Simulation summary

cadmium telluride (F4̄3m, cubic), perfect dislocation of 60° character, b = 1/2⟨110⟩, line direction ⟨110⟩, slip plane (111), lowest-energy core found, periodic dislocation dipole, core separation 22 Å / r2SCAN meta-GGA (remark: not checked against measurements) / shortest Cd-Te bond length at the Cd core 2.73 Å / max. Cd-Te bond length, Cd core 3.00 Å / length of the shortest cadmium-cadmium bond at the Cd core 2.80 Å / longest Cd–Cd bond length in the Cd dislocation core 2.89 Å
the gas-phase protolysis IrF6 + HCOOH → Ir(HCOO)F5 + HF / transition-state theory with Eckart tunneling on PBE0-D3(BJ)//ωB97X-D3(BJ) (remark: the same calculation in ωB97M-V missed its lab check on rates; strong spin-orbit coupling is left out) / decadic logarithm of the reaction rate constant in cm³ per molecule per second at 100 °C in the high-pressure limit -33.2 / decadic logarithm of the reaction rate constant in cm³ per molecule per second at 200 °C in the high-pressure limit -28.7 / decadic logarithm of the reaction rate constant in cm³ per molecule per second at 300 °C in the high-pressure limit -25.8 / decadic logarithm of the reaction rate constant in cm³ per molecule per second at 400 °C in the high-pressure limit -23.7